First-principles data

crystal; symmetry; theory; remark; result; lab value
Mn; I-43m; r2SCAN meta-GGA; -; "largest atomic moment 3.93 μB; magnetisation 0.30 T; size of the spin polarisation at Fermi level 14 %"; ordered moment 1.9 μB (α, for Mn, site I, low temperature)
NiPt8; I4/mmm; r2SCAN meta-GGA; -; "largest atomic moment 1.27 μB; magnetisation 0.25 T; size of the spin polarisation at Fermi level 13 %; lead of parallel spins over the best other order 15 meV per magnetic atom"; -
Ca7InNb8F48; P-1; r2SCAN meta-GGA; the magnetic order is undecided; "largest atomic moment 0.46 μB; magnetisation 0.07 T; size of the spin polarisation at Fermi level 100 %; lead of parallel spins over the best other order 1 meV per magnetic atom"; -
AlZn2Ti2; P4/m; r2SCAN meta-GGA; -; "largest atomic moment 0.54 μB; magnetisation 0.00 T; size of the spin polarisation at Fermi level 0.00 %; lead of parallel spins over the best other order -12 meV per magnetic atom"; -
VTiO4; P2/c; r2SCAN+U; -; "largest atomic moment 0.79 μB; magnetisation 0.19 T; lead of parallel spins over the best other order 2.4 meV per magnetic atom"; -
In2Sr6O; Fm-3m; r2SCAN+rVV10; the magnetic order is undecided; "largest atomic moment 0.07 μB; magnetisation 0.02 T; size of the spin polarisation at Fermi level 34 %"; -
Ga2FeF9; P-3m1; r2SCAN+rVV10; -; "largest atomic moment 4.05 μB; magnetisation 0.00 T; lead of parallel spins over the best other order -8 meV per magnetic atom"; -
Be4RuMn; F-43m; r2SCAN meta-GGA; -; "largest atomic moment 3.14 μB; magnetisation 0.63 T; size of the spin polarisation at Fermi level 72 %; lead of parallel spins over the best other order 124 meV per magnetic atom"; -
MnCu4Te4; I-42m; r2SCAN meta-GGA; -; "largest atomic moment 4.02 μB; magnetisation 0.20 T; size of the spin polarisation at Fermi level 31 %; lead of parallel spins over the best other order 31 meV per magnetic atom"; -
Li2FeI4; P-42m; r2SCAN meta-GGA; -; "largest atomic moment 3.48 μB; magnetisation 0.00 T; lead of parallel spins over the best other order -3 meV per magnetic atom"; -
CoMn2B2; P4/mbm; r2SCAN+rVV10; -; "largest atomic moment 2.76 μB; magnetisation 1.79 T; size of the spin polarisation at Fermi level 52 %; lead of parallel spins over the best other order 93 meV per magnetic atom"; -
Ta32CrCa7O88; C2; r2SCAN meta-GGA; the magnetic order is undecided; "largest atomic moment 3.12 μB; magnetisation 0.03 T"; -